Computed values

* PbFeO3 in R-3, No. 148, sheet, 2 layers thick: rev-vdW-DF2 net moment 0.4 μB/atom
* Rh4Zr3Mg in R-3m, No. 166: HSE03 computed band gap 0.0 eV
* Ga3AlP2As2 in Fmm2, neutral As vacancy, 32-atom cell: DFT (PBEsol) (remark: doubtful) net spin moment of the cell 0.412 μB, largest spin moment on one atom 0.038 μB
* Hf2Zr6SiCN4 in C2: mBEEF density of states within about 0.4 eV of the Fermi level 0.504 states/eV per atom
* SnHfCd4O8 in P2/m, No. 10, neutral V_O (next to 4 Cd and 1 Sn), 28-atom supercell, elemental reference states: DFT (r2SCAN) defect formation energy 3.9 eV
* Co3Cu in P-6m2: EAM (force field) bulk modulus 163 GPa
* epsilon-FeSi-type NiSi, Fe_Ni, 1/16 substitution: DFT (r2SCAN) (remark: doubtful: the average over energy may be far from the value at the Fermi level itself, and can even change the other way) density of states within about 0.4 eV of the Fermi level 0.308 states/eV per atom
* Au2Bi3 in P63/mmc: DFT (PBEsol) volume 27 Å³/atom